DFT results

Formula & System & Functional & Remark & Fermi level, counted upwards from the conduction band minimum, at which the ion takes two electrons and parts into a neutral O vacancy and a distant ion (charge +1) [eV] \\
\hline
chlorine incorporated in place of oxygen in an amorphous InGaZnO₄ network quenched at 270 kelvin per picosecond & host O site with Ga/Zn/In/In neighbours originally at 1.83/2.02/2.14/2.21 Å & HSE06 & a learned potential made the glass; not checked against measurements; one site in one model & -0.34 \\